clean molybdenum (110) surface, ordered monolayer of the phosphonic acid C10H6F17O3P (R-PO(OH)2 → RPO3H* + ½ H2, R = 1H,1H,2H,2H-perfluorodecyl) by BEEF-vdW on rev-vdW-DF2 geometries (remark: this kind of calculation missed its lab check) -> molecular areal density of lowest energy per molecule (candidates 2.38, 2.86 and 3.58) 3.58 molecules/nm²